Calculations on Mo3SeBr7 (space group P3m1) with r2SCAN+U+rVV10 shifted to the HSE06 gap yield a refractive index at 589 nm (across c) of 2.45 and a refractive index at 589 nm (along c) of 2.31. Calculations on cesium neptunyl(VI) tetrachloride (Cs2NpO2Cl4) (space group C2/m) with r2SCAN+U yield a field gradient Vzz (Cs) of 2.96 ×10²¹ V/m², a field gradient's asymmetry (Cs) of 0.78, a quadrupole coupling size (Cs) of 0.245 MHz, a highest NQR line (Cs) of 0.049 MHz, a field gradient Vzz (O) of 2.22 ×10²¹ V/m² and a field gradient's asymmetry (O) of 0.17. With r2SCAN+rVV10, we obtain for Fr2NbBr5Cl (space group I4mm) a sizes of spin moments (with spin-orbit coupling, Nb) of 0.62 μB. With r2SCAN, we obtain for SrCaZnSn (space group F-43m) a volume of 29.1 Å³ per atom.